| compound | symmetry | case | theory | remark | result |
|---|---|---|---|---|---|
| β-silicon carbide | - | Fe replacing Si (FeSi), -1 charge state with 5 unpaired e⁻ | HSE06 | its small supercell probably lowers the symmetry | diagonal element of the isotropic on-site force-constant matrix of Fe 18.2 eV/Å² |
| rutile SnO2 | P42/mnm | Fe on Sn's site, charge +1, 3 unpaired electrons | PBEsol | sensitive to a small gap between the defect's levels | smallest eigenvalue of the on-site force-constant matrix of Fe 18.3 eV/Å²; intermediate principal on-site spring constant k_mid of iron 20.4 eV/Å²; maximum principal value of the onsite force-constant tensor Φii of the iron atom 29.2 eV/Å² |
| silicon | - | Fe interstitial (Feᵢ), +1 charge state with 3 unpaired e⁻ | HSE06 | its small supercell probably lowers the symmetry; rough, as its electronic state depends on the k-points | smallest eigenvalue of the on-site force-constant matrix of Fe 4.6 eV/Å²; intermediate principal on-site spring constant k_mid of iron 5.5 eV/Å²; maximum principal value of the onsite force-constant tensor Φii of the iron atom 7.4 eV/Å² |
| alpha-gallium oxide | - | Fe interstitial (Feᵢ), +2 charge state with 4 unpaired e⁻ | HSE06 | - | smallest eigenvalue of the on-site force-constant matrix of Fe 16.9 eV/Å²; intermediate principal on-site spring constant k_mid of iron 16.9 eV/Å²; maximum principal value of the onsite force-constant tensor Φii of the iron atom 20.4 eV/Å² |
| gallium arsenide | - | Fe replacing Ga (FeGa), neutral defect with 5 unpaired electrons | HSE06 | its small supercell probably lowers the symmetry | smallest eigenvalue of the on-site force-constant matrix of Fe 8.9 eV/Å²; intermediate principal on-site spring constant k_mid of iron 8.9 eV/Å²; maximum principal value of the onsite force-constant tensor Φii of the iron atom 9.1 eV/Å² |
| β-Si3N4 | P63/m | interstitial Fe, charge +1, 3 unpaired electrons | HSE06 | - | smallest eigenvalue of the on-site force-constant matrix of Fe 3.7 eV/Å²; intermediate principal on-site spring constant k_mid of iron 4.6 eV/Å²; maximum principal value of the onsite force-constant tensor Φii of the iron atom 4.6 eV/Å² |
| gallium nitride | - | Fe replacing Ga (FeGa), neutral defect with 5 unpaired electrons | HSE06 | - | smallest eigenvalue of the on-site force-constant matrix of Fe 17.6 eV/Å²; intermediate principal on-site spring constant k_mid of iron 18.7 eV/Å²; maximum principal value of the onsite force-constant tensor Φii of the iron atom 18.7 eV/Å² |